Computed values

When the reaction O-[C8H11O2Si]* + Ru(EtCp)2 → O-Ru(EtCp)* + [C8H11O2Si]EtCp (Ru(EtCp)2 = bis(ethylcyclopentadienyl)ruthenium) at a full inhibitor layer of trimethoxy(phenyl)silane (bound by SiPh(OMe)3 + H* → SiC8H11O2* + CH4O; 2.1 per nm²) on amorphous SiO2 with 4.1×10¹⁴ OH/cm² (1.45 nm² cell) is calculated with HSE06-D3(BJ)//r²SCAN+rVV10 (remark: not checked against measurements; one patch of a glass that a learned potential made; the separated products may be too high; the slab has a lower form), the reaction energy (from the separated reactants to the separated products) is 3.67 eV. We ran BEEF-vdW on rescaled rev-vdW-DF2 geometries on substitutional O at the Co site 3.0 Å below the Co/Si-terminated CoSi(100) surface (O relaxes off the site) (remark: the same calculation in rev-vdW-DF2 missed its lab check on pure metals; run without spin, though it may be magnetic) and found that its segregation energy (from the like site 4.3 Å deep, negative if this site is favored) is -0.38 eV.